r²SCAN+D3(BJ)-ATM predicts that the Ba3In2O4S2 (101) surface (#139) (4.2 Å thick layer) has an electron affinity χ of 3.6 eV.
r²SCAN+D3(BJ) predicts that an atomically thin sheet of MgBi2Te4 (#166) (number of layers: 1) has an electron affinity χ of 3.9 eV.